DFT results

AgCd2InSe2S2 in No. 42 / r2SCAN+D3(BJ) / directionally averaged hole effective mass (harmonic mean): 0.348 m_e